e + AlCl → Al+ + Cl- + e (ion-pair production, gas phase) | CCSD(T)//ωB97X-D3(BJ) (remark: not checked against measurements) | thermochemical threshold energy at 0 K 7.61 eV
the gas-phase dissociative ionization e⁻ + BMe2(OSiMe3) → BMe(OSiMe3)⁺ + CH3 + 2 e⁻ | PBE0-D3(BJ)//ωB97X-D3(BJ) (remark: not checked against measurements) | thermochemical threshold energy at 0 K 9.30 eV
gas-phase dissociative electron attachment e⁻ + GaCl2(OiPr) → GaCl2 + OiPr⁻ | ωB97M-V//ωB97X-D3(BJ) (remark: not checked against measurements) | thermochemical threshold energy at 0 K 1.97 eV
gas-phase ion-pair formation e⁻ + AlF3(NHMe2) → AlF3⁻ + HNMe2⁺ + e⁻ | B2GP-PLYP-D3(BJ)//ωB97X-D3(BJ) (remark: not checked against measurements) | thermochemical threshold energy at 0 K 9.20 eV
SiCl₂(NCO)⁻ formation by electron attachment to gas-phase SiCl₃(NCO) with loss of a neutral chlorine atom | r2SCAN-D4//ωB97X-D3(BJ) (remark: not checked against measurements) | thermochemical threshold energy at 0 K 1.95 eV
gas-phase ion-pair formation e⁻ + Zr(CH2tBu)Cl3 → Zr(CH2tBu)Cl2⁺ (rearranged) + Cl⁻ + e⁻ | ωB97M-V//ωB97X-D3(BJ) (remark: not checked against measurements) | thermochemical threshold energy at 0 K 7.79 eV
gas-phase dissociative ionization e⁻ + ZnMeCl → ZnCl⁺ + CH3 + 2 e⁻ | ωB97M-V//ωB97X-D3(BJ) (remark: not checked against measurements) | thermochemical threshold energy at 0 K 12.10 eV
Si(OH)⁻ formation by electron attachment to gas-phase SiH(OH) with loss of a neutral hydrogen atom | B2GP-PLYP-D3(BJ)//ωB97X-D3(BJ) (remark: not checked against measurements) | thermochemical threshold energy at 0 K 2.71 eV
gas-phase ion-pair formation e⁻ + RuMeF2 → RuMeF⁺ + F⁻ + e⁻ | CCSD(T)//ωB97X-D3(BJ) (remark: not checked against measurements) | thermochemical threshold energy at 0 K 9.88 eV
dissociative electron capture by gaseous NbO₂Cl to give NbO₂ + Cl⁻ | ωB97M-V//ωB97X-D3(BJ) (remark: not checked against measurements) | thermochemical threshold energy at 0 K 1.21 eV
formation of the loosely bound complex S(O)H₂⁻ and a free O atom by DEA to SO₂H₂ in the gas phase | ωB97M-V//ωB97X-D3(BJ) (remark: not checked against measurements) | thermochemical threshold energy at 0 K 3.48 eV
VO⁻ formation by electron attachment to gas-phase VOCl with loss of a neutral chlorine atom | PBE0-D3(BJ)//ωB97X-D3(BJ) (remark: not checked against measurements) | thermochemical threshold energy at 0 K 3.37 eV
gas-phase dissociative ionization e⁻ + Ni(CO)(CNMe) → Ni(CNMe)⁺ + CO + 2 e⁻, CNMe: methyl isocyanide | B2GP-PLYP-D3(BJ)//ωB97X-D3(BJ) (remark: not checked against measurements) | thermochemical threshold energy at 0 K 9.56 eV
gas-phase dissociative electron attachment e⁻ + SbCl2(NMe2) → SbCl2 + NMe2⁻ | B2GP-PLYP-D3(BJ)//ωB97X-D3(BJ) (remark: not checked against measurements) | thermochemical threshold energy at 0 K 1.98 eV
fragmentation of gaseous Ti(OH) into Ti⁻ and OH upon electron attachment | B2GP-PLYP-D3(BJ)//ωB97X-D3(BJ) (remark: not checked against measurements; a ground state's spin is unsure) | thermochemical threshold energy at 0 K 4.47 eV
the gas-phase dissociative electron attachment e⁻ + SiCl2(NH2) → SiCl2⁻ + NH2 | r2SCAN-D4//ωB97X-D3(BJ) (remark: not checked against measurements) | thermochemical threshold energy at 0 K 1.54 eV
the gas-phase dissociative ionization e⁻ + BiCl → Bi⁺ + Cl + 2 e⁻ | r2SCAN-D4//ωB97X-D3(BJ) (remark: not checked against measurements; an atom's spin-orbit lowering may be too small) | thermochemical threshold energy at 0 K 10.64 eV
gas-phase electron-impact dissociative ionization BiBr₃ + e⁻ → Br⁺ + BiBr₂ + 2e⁻ | r2SCAN-D4//ωB97X-D3(BJ) (remark: not checked against measurements) | thermochemical threshold energy at 0 K 14.44 eV
the gas-phase dissociative ionization e⁻ + PMe2(NHMe) → PMe2 + NHMe⁺ (rearranged) + 2 e⁻ | B2GP-PLYP-D3(BJ)//ωB97X-D3(BJ) (remark: not checked against measurements) | thermochemical threshold energy at 0 K 9.10 eV
gas-phase dissociative electron attachment e⁻ + Mg(tBu)Cl → MgCl + tBu⁻ | B2GP-PLYP-D3(BJ)//ωB97X-D3(BJ) (remark: not checked against measurements) | thermochemical threshold energy at 0 K 2.14 eV
the gas-phase ion-pair formation e⁻ + HfCpF2 → HfCpF⁺ + F⁻ + e⁻ | B2GP-PLYP-D3(BJ)//ωB97X-D3(BJ) (remark: not checked against measurements) | thermochemical threshold energy at 0 K 9.88 eV
gas-phase dissociative electron attachment e⁻ + TeCl(OEt) → TeCl⁻ + OEt | CCSD(T)//ωB97X-D3(BJ) (remark: not checked against measurements; a structure keeps a stray imaginary mode) | thermochemical threshold energy at 0 K 0.00 eV
the gas-phase dissociative ionization e⁻ + RhO → Rh⁺ + O + 2 e⁻ | PBE0-D3(BJ)//ωB97X-D3(BJ) (remark: not checked against measurements; an atom's spin-orbit lowering may be too small) | thermochemical threshold energy at 0 K 11.49 eV
the gas-phase dissociative electron attachment e⁻ + PBr2 → PBr⁻ + Br | PBE0-D3(BJ)//ωB97X-D3(BJ) (remark: not checked against measurements) | thermochemical threshold energy at 0 K 1.55 eV